Simulation summary

r2SCAN gives CeLi2Se2S [#65] an electron DOS effective mass of 35 m_e, a NC (300 K) of 5.3e+21 per cm³, an energy of the next conduction band above the lowest one of 0.03 eV, an effective mass (holes) of 0.80 m_e, a density of states effective mass of holes of 1.5 m_e and an effective density of states for holes at T = 300 K of 4.5e+19 per cm³.

r2SCAN+U gives VCaSi4O10 [#130] an electron DOS effective mass of 22 m_e, a NC (300 K) of 2.6e+21 per cm³, an energy separation to the next conduction band of the same spin of 0.00 eV, a density of states effective mass of holes of 22 m_e, an effective density of states for holes at T = 300 K of 2.6e+21 per cm³ and an energy separation to the next valence band of the same spin of 0.00 eV.

r2SCAN predicts that CsPa(PO4)2 [P-3] has an electron DOS effective mass of 34 m_e, a NC (300 K) of 5e+21 per cm³, an energy of the next conduction band above the lowest one of 0.36 eV, an effective mass (holes) of 4.7 m_e, a density of states effective mass of holes of 8.3 m_e and an effective density of states for holes at T = 300 K of 5.9e+20 per cm³.

r2SCAN+rVV10 gives PaAgKTe3 [#63] an electron DOS effective mass of 8.7 m_e, a NC (300 K) of 6.4e+20 per cm³, an energy separation to the next conduction band of the same spin of 0.00 eV, a density of states effective mass of holes of 25 m_e, an effective density of states for holes at T = 300 K of 3.1e+21 per cm³ and an energy separation to the next valence band of the same spin of 0.00 eV.

r2SCAN+rVV10 predicts that Ac2GeBr2 [R-3m] has an electron DOS effective mass of 1.5 m_e, a NC (300 K) of 4.5e+19 per cm³, an energy of the next conduction band above the lowest one of 1.85 eV, an effective mass (holes) of 1.1 m_e, a density of states effective mass of holes of 7.0 m_e and an effective density of states for holes at T = 300 K of 4.6e+20 per cm³.

r2SCAN gives TaSr2N3 [#36] an electron DOS effective mass of 0.55 m_e, a NC (300 K) of 1e+19 per cm³, an energy of the next conduction band above the lowest one of 0.27 eV, an effective mass (holes) of 4.2 m_e, a density of states effective mass of holes of 4.5 m_e and an effective density of states for holes at T = 300 K of 2.4e+20 per cm³.

r2SCAN+U+rVV10 predicts that α-VO5S has an electron DOS effective mass of 2.3 m_e, a NC (300 K) of 9e+19 per cm³, an energy separation to the next conduction band of the same spin of 0.00 eV, an energy offset to the CBM of the other spin channel of 0.77 eV, an effective mass (holes) of 8.0 m_e and a density of states effective mass of holes of 5.5 m_e.

r2SCAN predicts that KScC2O6 [#148] has an electron DOS effective mass of 1.4 m_e, a NC (300 K) of 4.1e+19 per cm³, an energy of the next conduction band above the lowest one of 0.79 eV, an effective mass (holes) of 11 m_e, a density of states effective mass of holes of 20 m_e and an effective density of states for holes at T = 300 K of 2.2e+21 per cm³.

r2SCAN predicts that BaHg2B2O6 [#2] has an electron DOS effective mass of 0.79 m_e, a NC (300 K) of 1.8e+19 per cm³, an energy of the next conduction band above the lowest one of 2.69 eV, an effective mass (holes) of 2.8 m_e, a density of states effective mass of holes of 5.5 m_e and an effective density of states for holes at T = 300 K of 3.2e+20 per cm³.

r2SCAN predicts that monoclinic Cr2Rb2O7 [#14] has an electron DOS effective mass of 20 m_e, a NC (300 K) of 2.3e+21 per cm³, an energy of the next conduction band above the lowest one of 0.00 eV, an effective mass (holes) of 45 m_e, a density of states effective mass of holes of 23 m_e and an effective density of states for holes at T = 300 K of 2.7e+21 per cm³.

r2SCAN+rVV10 gives C8H9N3O2 [#2] an electron DOS effective mass of 9.0 m_e, a NC (300 K) of 6.8e+20 per cm³, an energy of the next conduction band above the lowest one of 0.00 eV, an effective mass (holes) of 10 m_e, a density of states effective mass of holes of 7.8 m_e and an effective density of states for holes at T = 300 K of 5.4e+20 per cm³.

r2SCAN+U+rVV10 predicts that WFrCl6 [#15] has an electron DOS effective mass of 6.7 m_e, a NC (300 K) of 4.4e+20 per cm³, an energy separation to the next conduction band of the same spin of 0.02 eV, an effective mass (holes) of 8.1 m_e, a density of states effective mass of holes of 8.7 m_e and an effective density of states for holes at T = 300 K of 6.4e+20 per cm³.

r2SCAN gives Ti2Sc2O7 [#12] an electron DOS effective mass of 7.2 m_e, a NC (300 K) of 4.9e+20 per cm³, an energy of the next conduction band above the lowest one of 0.08 eV, an effective mass (holes) of 1.9 m_e, a density of states effective mass of holes of 3.8 m_e and an effective density of states for holes at T = 300 K of 1.9e+20 per cm³.

r2SCAN predicts that 6H-perovskite Ru2NdBa3O9 [#194] has an electron DOS effective mass of 2.3 m_e, a NC (300 K) of 8.8e+19 per cm³, an energy separation to the next conduction band of the same spin of 0.03 eV, an effective mass (holes) of 12 m_e, a density of states effective mass of holes of 11 m_e and an effective density of states for holes at T = 300 K of 9.6e+20 per cm³.

r2SCAN gives PtSi3P2 [#1] an electron DOS effective mass of 0.37 m_e, a NC (300 K) of 5.7e+18 per cm³, an energy of the next conduction band above the lowest one of 0.69 eV, an effective mass (holes) of 0.36 m_e, a density of states effective mass of holes of 0.65 m_e and an effective density of states for holes at T = 300 K of 1.3e+19 per cm³.

r2SCAN+rVV10 gives SrRa2Cl6 [#71] an electron DOS effective mass of 0.39 m_e, a NC (300 K) of 6e+18 per cm³, an energy of the next conduction band above the lowest one of 0.59 eV, an effective mass (holes) of 2.3 m_e, a density of states effective mass of holes of 5.3 m_e and an effective density of states for holes at T = 300 K of 3.1e+20 per cm³.

r2SCAN gives CrBaNaH6 [#216] an electron DOS effective mass of 1.9 m_e, a NC (300 K) of 6.7e+19 per cm³, an energy separation to the next conduction band of the same spin of 0.44 eV and an energy separation to the next valence band of the same spin of 0.00 eV.

r2SCAN+rVV10 gives NpPbTlBr6 [#9] an electron DOS effective mass of 13 m_e, a NC (300 K) of 1.1e+21 per cm³, an energy separation to the next conduction band of the same spin of 0.07 eV, a density of states effective mass of holes of 16 m_e, an effective density of states for holes at T = 300 K of 1.6e+21 per cm³ and an energy separation to the next valence band of the same spin of 0.09 eV.

r2SCAN+rVV10 gives C7H2Ag2O6 [#15] an electron DOS effective mass of 13 m_e, a NC (300 K) of 1.2e+21 per cm³, an energy of the next conduction band above the lowest one of 0.00 eV, an effective mass (holes) of 2.8 m_e, a density of states effective mass of holes of 2.7 m_e and an effective density of states for holes at T = 300 K of 1.1e+20 per cm³.

r2SCAN+rVV10 predicts that Cs2SrZn2Se4 [C2/m] has an electron DOS effective mass of 0.26 m_e, a NC (300 K) of 3.4e+18 per cm³, an energy of the next conduction band above the lowest one of 0.24 eV, an effective mass (holes) of 1.1 m_e, a density of states effective mass of holes of 4.0 m_e and an effective density of states for holes at T = 300 K of 2e+20 per cm³.

r2SCAN+U predicts that Ce(HCO2)3 [#160] has an electron DOS effective mass of 20 m_e, a NC (300 K) of 2.3e+21 per cm³, an energy separation to the next conduction band of the same spin of 0.01 eV, an energy offset to the CBM of the other spin channel of 0.63 eV, a density of states effective mass of holes of 18 m_e and an effective density of states for holes at T = 300 K of 1.9e+21 per cm³.

r2SCAN+rVV10 predicts that Sr2Br3Cl [C2/m] has an electron DOS effective mass of 0.41 m_e, a NC (300 K) of 6.5e+18 per cm³, an energy of the next conduction band above the lowest one of 0.49 eV, an effective mass (holes) of 6.2 m_e, a density of states effective mass of holes of 5.7 m_e and an effective density of states for holes at T = 300 K of 3.4e+20 per cm³.

r2SCAN predicts that Na2CeNpS4 [P2/m] has an electron DOS effective mass of 1.1 m_e, a NC (300 K) of 2.7e+19 per cm³, an energy separation to the next conduction band of the same spin of 0.01 eV, a density of states effective mass of holes of 28 m_e, an effective density of states for holes at T = 300 K of 3.7e+21 per cm³ and an energy separation to the next valence band of the same spin of 0.43 eV.

r2SCAN+rVV10 gives C8H15Cl3HgN2 [#9] an electron DOS effective mass of 2.8 m_e, a NC (300 K) of 1.2e+20 per cm³, an energy of the next conduction band above the lowest one of 0.33 eV, an effective mass (holes) of 6.1 m_e, a density of states effective mass of holes of 7.1 m_e and an effective density of states for holes at T = 300 K of 4.7e+20 per cm³.